{"compound": "silver copper aluminum sulfide (AgCuAl2S4)", "space_group": "I-42m", "system": "(103) face", "method": "r²SCAN", "remark": "may be polar", "specific surface energy [J m⁻²]": 0.62}
{"compound": "CuAu-ordered GaAs0.5P0.5", "method": "r²SCAN", "lattice contribution to the thermal conductivity along a at 300 K (Boltzmann transport, r2SCAN functional) [W/(m K)]": 47.47, "b-axis lattice thermal conductivity at 300 K from the Boltzmann transport equation with r2SCAN [W/(m K)]": 47.47, "κL along c at 300 K (r2SCAN-BTE) [W/(m K)]": 40.13, "phonon mean free path at 50% cumulative lattice thermal conductivity at 300 K (BTE, r2SCAN) [nm]": 409.1, "average LTC at 300 K excluding isotope scattering, from r2SCAN Boltzmann transport calculations [W/(m K)]": 46.21, "fractional four-phonon contribution to the inverse lifetime of heat-carrying phonons at 300 K from Boltzmann transport theory at the r2SCAN level [%]": 8.0, "observed": "GaAs0.5P0.5 (alloy, F-43m): thermal conductivity = 0.14 W/(cm K) (polycrystal, 273 K, Te-, Se- or Si-doped, n = 2-4e18 cm-3)"}
{"compound": "Li-Y-Mg compound LiY4Mg3", "space_group": "Pmmm", "method": "r2SCAN+rVV10", "formation energy [eV/atom]": -0.05}
{"compound": "Al2 Ge1 Se4", "space_group": "C2", "method": "r2SCAN+rVV10", "net spin moment [Bohr magnetons per atom]": 0.00}
{"compound": "K2AgAu2", "space_group": "Immm", "system": "(001) surface", "method": "GGA-PBEsol", "vacuum work function [eV]": 1.65}
{"compound": "tetragonal PdBi2", "method": "Eliashberg theory (on r2SCAN's linear response, with PBEsol's spin-orbit correction)", "clean-limit coherence length (r2SCAN, with any SOC correction) [nm]": 40, "λ × mean-squared phonon energy from r2SCAN (SOC correction included, if any) [meV²]": 65, "logarithmic average phonon frequency ω_log in r2SCAN, including any spin-orbit correction [meV]": 4.5}
{"compound": "nitrosonium tetrafluoroborate", "space_group": "P2_12_12_1", "method": "r2SCAN+rVV10", "mean atomic volume [Å3/atom]": 11.2}
{"compound": "lutetium bismuth oxide (LuBi3O6)", "space_group": "Ia-3", "method": "an independent-particle absorption spectrum (r2SCAN, shifted to HSE06's gap)", "calculated optical absorption edge minus bandgap [eV]": 0.07, "Δn(589 nm)": 0.000, "real part of the complex refractive index at 589 nm": 2.48}
{"compound": "barium rhenium oxide (Ba2ReO5)", "space_group": "Pnma", "method": "r²SCAN", "formation energy [eV/atom]": -2.58}
{"compound": "Po2 Te1", "space_group": "P-3m1", "method": "G0W0@r2SCAN", "excited-electron lifetime at 2 eV from one-shot GW [fs]": 5.2, "electron λ_inel (2 eV, G₀W₀) [nm]": 6.0, "electron λ_inel (5 eV, G₀W₀) [nm]": 6.3, "τh at 2 eV (G₀W₀) [fs]": 6.3, "hot-hole inelastic mean free path λh at 2 eV from one-shot GW [nm]": 9.1}
{"compound": "F4 Ga2 O1", "space_group": "P-1", "system": "(101) face", "method": "r2SCAN+rVV10", "specific surface energy [J m⁻²]": 0.97}
{"compound": "AgAu2Ge2Si3P6", "space_group": "I-42m", "system": "temperature: 900, bands: hse06, carriers: holes, doping: 19", "method": "strained cells' stresses (r2SCAN)", "longitudinal (P-wave) modulus fed into AMSET [GPa]": 151}
{"compound": "Al1 Au3 Cu1 Ga3 Te8", "space_group": "P-4", "method": "perturbation theory (r2SCAN)", "high-frequency dielectric constant ε∞ used in the AMSET calculation": 13.3}
{"compound": "Ga2Al4O9", "space_group": "P-3c1", "system": "temperature: 300", "method": "Boltzmann equation in the hybrid HSE06", "direction-averaged lattice thermal conductivity κ_lat at 300 K from the HSE06 phonon BTE [W/(m K)]": 15.30, "smallest principal value of the lattice thermal conductivity tensor at 300 K (HSE06) [W/(m K)]": 14.4, "ratio of maximum to minimum directional lattice thermal conductivity at 300 K from the Boltzmann transport equation with HSE06": 1.19, "mean frequency-normalised phonon linewidth at 300 K from HSE06 Boltzmann transport [%]": 1.15, "coherence fraction κC/κL at 300 K (HSE06, BTE) [%]": 5.32}
{"compound": "yttrium platinum oxide (Y2Pt2O7)", "space_group": "Fd-3m", "system": "temperature: 300", "method": "r²SCAN", "largest eigenvalue of κ_lat (r2SCAN, phonon BTE, T = 300 K) [W/(m K)]": 20.99, "average LTC at 300 K excluding isotope scattering, from r2SCAN Boltzmann transport calculations [W/(m K)]": 21.03, "fractional four-phonon contribution to the inverse lifetime of heat-carrying phonons at 300 K from Boltzmann transport theory at the r2SCAN level [%]": 4.0, "phonon mean free path at 50% cumulative lattice thermal conductivity at 300 K (BTE, r2SCAN) [nm]": 196.6, "lattice contribution to the thermal conductivity along a at 300 K (Boltzmann transport, r2SCAN functional) [W/(m K)]": 20.99, "b-axis lattice thermal conductivity at 300 K from the Boltzmann transport equation with r2SCAN [W/(m K)]": 20.99}
{"compound": "strontium neodymium fluoride (Sr3NdF9)", "space_group": "P4mm", "method": "at 0 K, r2SCAN", "maximum rij^S [pm/V]": 2.82, "n³r^S in the optimum orientation [pm/V]": 10.1, "largest clamped electro-optic figure of merit n³r/ε with ε along the field [pm/V]": 0.72}
{"compound": "Li-Au-Ga compound LiAuGa2", "space_group": "Fm-3m", "system": "(111) face", "method": "r²SCAN", "vacuum work function [eV]": 3.64}
{"compound": "potassium zinc antimonide (KZn2Sb2)", "space_group": "I4/mmm", "system": "spin-orbit: if heavy", "method": "the bands' velocities (r2SCAN, with PBEsol's spin-orbit correction)", "Drude plasma energy at the r2SCAN level, with any correction for the spin-orbit interaction [eV]": 4.07}
{"compound": "Cu2 Hg1 Si1 Te4", "space_group": "I-42m", "system": "temperature: 600, bands: hse06, carriers: holes, doping: 19", "method": "AMSET without the carriers' screening of phonons (r2SCAN's bands fitted to HSE06's, with spin-orbit coupling)", "p-type Seebeck coefficient S (10¹⁹ cm⁻³, 600 K, AMSET) [μV K⁻¹]": 337, "p-type PF_max (AMSET, 600 K) [μW/(cm K²)]": 23.1, "AMSET best-axis power factor S²σ at optimal hole doping at 600 K [μW/(cm K²)]": 23.2, "ratio of the maximum p-type power factor along the best axis to the worst-axis power factor at the same carrier concentration (AMSET, 600 K)": 1.0, "figure of merit zT at 600 K and optimal hole doping, using an assumed value of κl": 0.81}
{"compound": "nickel chromium oxide (Ni6CrO8)", "space_group": "Cmmm", "method": "r2SCAN+U+rVV10", "bulk elastic modulus [GPa]": 191}
{"compound": "ordered LiIn0.75Al0.25Si", "space_group": "P-43m", "method": "r2SCAN+rVV10", "calculated direct gap Eg^dir [eV]": 0.59}
{"compound": "scandium tantalum boride (ScTaB4)", "space_group": "Immm", "system": "(001) face", "method": "r²SCAN", "specific surface energy [J m⁻²]": 3.83}
{"compound": "antimony selenide", "space_group": "P-3m1", "system": "temperature: 600, bands: hse06, doping: 19", "method": "r2SCAN's bands fitted to HSE06's (with spin-orbit coupling)", "HSE06+SOC band gap of the bands used (negative for band overlap) [eV]": 0.31}
{"compound": "Zr6PtPb", "space_group": "Pm-3", "method": "r²SCAN", "theoretical density [g/cm^3]": 9.21, "energy relative to the most stable decomposition products [meV/atom]": 25, "E_coh [eV/atom]": 5.75, "Fermi-level density of states [per eV per atom]": 1.04}